Task: estimate the detailed balance with unit sticking on rev-vdW-DF2 result for H2O adsorbed on Mo(321) (remark: this method missed its lab check on binding energies).
Answer: log10 of the desorption rate constant in s⁻¹ at 200 °C 6.8, log10 of the desorption rate constant in s⁻¹ at 300 °C 8.2 and log10 of the desorption rate constant in s⁻¹ at 400 °C 9.2

Q: What does detailed balance with unit sticking on RPBE//rev-vdW-DF2 give for MoF6 adsorbed on Si-terminated hexagonal MoSi2(10-11) (remark: the same calculation in rev-vdW-DF2 missed its lab check on binding energies; the surface itself rearranges)?
A: The log10 of the desorption rate constant in s⁻¹ at 200 °C is 5.7, the log10 of the desorption rate constant in s⁻¹ at 300 °C is 7.3 and the log10 of the desorption rate constant in s⁻¹ at 400 °C is 8.4.

Q: What does detailed balance with unit sticking on r²SCAN+rVV10//rev-vdW-DF2 give for O3(ads) on Ru(10-15) (remark: the same calculation in rev-vdW-DF2 missed its lab check on binding energies; some starts fell apart, so it may be short-lived)?
A: The log10 of the desorption rate constant in s⁻¹ at 200 °C is -30.1, the log10 of the desorption rate constant in s⁻¹ at 300 °C is -22.1 and the log10 of the desorption rate constant in s⁻¹ at 400 °C is -16.5.